Calculated properties

Within r²SCAN, lutetium palladium silicide (Lu2PdSi3) (Pmma) is found to have a mean screening shift of the Pd 3d5/2 core level of 0.78 eV.